Calculated properties

GaAs/In0.0625Al0.3125Ga0.625As on GaAs(001) was studied in HSE06 with spin–orbit coupling, where its ΔE_c (In0.0625Al0.3125Ga0.625As relative to GaAs) equals 0.188 eV, its ΔE_v (GaAs relative to In0.0625Al0.3125Ga0.625As) equals 0.154 eV, its theoretical band gap E_g of GaAs equals 1.304 eV and its theoretical band gap E_g of In0.0625Al0.3125Ga0.625As equals 1.645 eV.
a film of ferroelectric orthorhombic ZrO2 (110) on monoclinic SrBi2O4 (100) was studied in r²SCAN+rVV10 with HSE06 band edges, where its ΔE_v (ZrO2 relative to SrBi2O4) equals -0.40 eV and its ΔE_c (ZrO2 relative to SrBi2O4) equals 1.57 eV.
Fm-3m Al(100) on Ibam SiSe2(010) was studied in r²SCAN+rVV10 (remark: this method failed a lab check: work of separation), where its W_sep equals 0.25 J/m2.
Within r²SCAN+rVV10, a pyrite-type PdAs2 (111)/trigonal La2O2Se (0001) stack (remark: this method failed a lab check: work of separation) is found to have a W_sep of 1.27 J/m2.
Within r2SCAN meta-GGA, crystalline Zr3WC4 on amorphous HfO2 with 2 O/nm² between them (remark: a learned potential made the glass; this method failed its lab check) is found to have a WF_eff of 4.918 eV.
I-42d CuAlTe2(110) on P-4m2 AlInAs2(112) [zincblende (110)], fit 2 was studied in r²SCAN+rVV10 (remark: not checked against measurements), where its ΔE_v (CuAlTe2 relative to AlInAs2) equals 0.45 eV and its ΔE_c (CuAlTe2 relative to AlInAs2) equals 0.89 eV.
the KNbO3/KxAg1−xNbO3 (x = 0.5) heterojunction, coherently strained to (001)-oriented KNbO3 was studied in a dielectric-dependent hybrid with spin–orbit coupling, where its ΔE_v (KNbO3 relative to K0.5Ag0.5NbO3) equals -0.259 eV, its theoretical band gap E_g of KNbO3 equals 2.889 eV and its theoretical band gap E_g of K0.5Ag0.5NbO3 equals 2.712 eV.
Within r²SCAN with hybrid band edges, an a-Ga0.9Y0.1O1.29N0.14/GaN stack (remark: a learned potential made the glass; this method failed a lab check: barrier for electrons) is found to have a conduction band offset (CBO, Ga0.9Y0.1O1.29N0.14 minus GaN) of 0.539 eV.
WB on c-BN(001) was studied in r2SCAN meta-GGA, where its γ_int equals 4.69 J/m2.
a film of orthorhombic BaSiO3 (001) on tetragonal CuGaTe2 (110) was studied in r²SCAN+rVV10 with HSE06 band edges, where its ΔE_v (BaSiO3 relative to CuGaTe2) equals -2.93 eV and its ΔE_c (BaSiO3 relative to CuGaTe2) equals 2.33 eV.
Within r²SCAN+rVV10 with HSE06 band edges, the Ru (10-10)–single-layer WSSe (Se side down) interface (remark: this method failed a lab check: a barrier's change between two contacts, against spectra) is found to have a φ_Bn of 0.996 eV and a φ_Bp of 0.934 eV.
the β-(InxGa1−x)2O3 (x = 0.125)/β-Al0.25In0.25Ga1.5O3 heterojunction, coherently strained to (001)-oriented β-Al0.25In0.25Ga1.5O3 was studied in a dielectric-dependent hybrid with spin–orbit coupling, where its ΔE_c (β-Al0.25In0.25Ga1.5O3 relative to β-In0.25Ga1.75O3) equals 0.160 eV, its theoretical band gap E_g of β-In0.25Ga1.75O3 equals 4.781 eV and its theoretical band gap E_g of β-Al0.25In0.25Ga1.5O3 equals 4.929 eV.
P42/nmc Zn3P2(100) on Pnma CaTiO3(001) was studied in r²SCAN+rVV10, where its W_sep equals 1.16 J/m2, its minimum distance across the interface d_min equals 1.95 angstrom and its interface dipole potential step ΔV equals 1.17 eV.
Within r2SCAN meta-GGA, B replacing Si at the interface between C49-TiSi2(010) and Si(001) (1.69×10¹⁴ per cm²) (remark: another sort of site lies lower; the contact is strongly strained; an idealized interface; this method failed its lab check) is found to have an energy with respect to the main interfacial site when replacing Si in the silicon interior of 0.58 eV, an energy at the substitutional site in the sixth Si atomic layer relative to the main interface site of 0.44 eV, a substitutional impurity energy in the third atomic plane of silicon, referenced to the principal interface site of 0.11 eV, an E(Si site, 2nd atomic layer of Si) − E(main interface site) of 0.00 eV, a total energy with the impurity replacing Si in the first atomic layer of Si minus that with it at the main interface site of 0.13 eV and an energy of the interstitial configuration at the interface, measured from the primary interface site of -0.92 eV.
tetragonal TiAl3 (112) on a monoclinic TaON (100) substrate was studied in r²SCAN+rVV10 with HSE06 band edges (remark: this method failed a lab check: a barrier's change between two metals on one substrate), where its φ_Bn equals 0.29 eV and its φ_Bp equals 2.78 eV.
Cd2SeTe (001) contacted by Sb was studied in r2SCAN meta-GGA, where its γ_int equals 0.66 J/m2.